Task: estimate the MACE-MPA-0 (machine-learned potential) result for cubic Be₅Zn (space group F4̄3m).
Answer: bulk modulus K 119 GPa

Task: estimate the MACE-MPA-0 (machine-learned potential) result for orthorhombic Ga₄Al₂N₃P₃ (space group C222).
Answer: bulk modulus K 93 GPa

Task: estimate the MACE-MPA-0 (machine-learned potential) result for Li2LaGaO4 (space group I-42m).
Answer: bulk modulus K 106 GPa

Q: What does PET-OMat-S (machine-learned potential) give for monoclinic La₂RuAg (space group P2₁/m)?
A: The bulk modulus K is 45 GPa.

Q: What does HSE06 give for tetragonal Ca₂MoInN (space group P4/mmm)?
A: The bulk modulus K is 64 GPa.

Task: estimate the SevenNet-0+D3(BJ) (machine-learned potential) result for rhombohedral NaNbS₃ (space group R3̄).
Answer: bulk modulus K 36 GPa

Task: estimate the PBEsol result for hexagonal ZnAg₆Al (space group P6̄m2).
Answer: bulk modulus K 119 GPa

Q: What does PET-OMAD-S (machine-learned potential) give for ZnAlGaSe4 (space group I-4)?
A: The bulk modulus K is 41 GPa.